Computed values

formula; space group; case; theory; remark; result; expt.
HfZr3C3N; R3m; under biaxial strain of +1.6% in the (0001) plane; r²SCAN; -; "lattice constant a 3.354 Å; lattice constant c 32.02 Å; density 8.022 g/cm³; mean distance to the nearest neighbour 2.325 Å; shortest distance from N to its first shell of neighbours 2.371 Å; longest distance from N to its first shell of neighbours 2.375 Å"; -
BiGaPSb; Pmm2; -; PET-OMAD-S (machine-learned potential); -; volume 27 Å³ per atom; -
Pb5Se4Te; C2/m; under 0.5 GPa pressure; GGA-PBEsol; -; calculated smallest direct gap 0.257 eV; -
Sc2CoNiO6; P4mm; -; GGA-PBE; -; "density of states within about 0.2 eV of the Fermi level 0.331 states/eV per atom; spin polarisation near the Fermi level -44.12 %; largest spin moment on one atom 0.616 μB"; -
Cu3Au-type MnPt3; -; -; GGA-PBE; -; "density of states within about 0.2 eV of the Fermi level 0.814 states/eV per atom; mean Fermi velocity 4.092 10⁵ m/s; spin polarisation near the Fermi level 22.57 %; shear modulus (Hill average) 91.15 GPa; Young's modulus (Hill average) 239.7 GPa; elastic constant C11 304.0 GPa"; -
Li3Sb; Fm-3m; under biaxial strain of -1.2% in the (111) plane; GGA-PBE; -; "lattice constant a 6.499 Å; density 3.450 g/cm³; mean distance to the nearest neighbour 2.806 Å; shortest distance from Li to its first shell of neighbours 2.806 Å; longest distance from Li to its first shell of neighbours 2.839 Å; strain normal to the (111) plane 0.029 %"; "unstrained Li3Sb (β, BiF3 type, Fm-3m): density = 3.34 g/cm³ (X-ray density); unstrained Li3Sb (β, cubic, Fm-3m): a = 6.56 Å"
MgAg4Cd2Sn; R-3m; -; TPSS; -; density of states within about 0.2 eV of the Fermi level 0.269 states/eV per atom; -
Co3GeSi2; Cmmm; -; PET-OMat-S (machine-learned potential); without LO-TO splitting; top optical phonon 331 cm⁻¹; -
Fe3In2; R-3m; -; PET-OMat-S (machine-learned potential); -; "shear modulus (Hill average) 34.27 GPa; Young's modulus (Hill average) 90.69 GPa; elastic constant C11 154.4 GPa; elastic constant C12 85.39 GPa; elastic constant C13 39.48 GPa; elastic constant C33 140.9 GPa"; -
Sr2FeB6O12; P-1; -; r²SCAN; -; calculated gap between filled and empty bands at the mesh's k-points, which can be wider than the band gap (0 if under 0.1 eV) 1.23 eV; -
PtNi3GeSi; P3m1; -; GGA-PBEsol; -; energy of formation -0.5 eV per atom; -
Li4GaBSb2; R-3m; at 6 GPa; GGA-PBE; -; density of states within about 0.4 eV of the Fermi level 0.235 states/eV per atom; -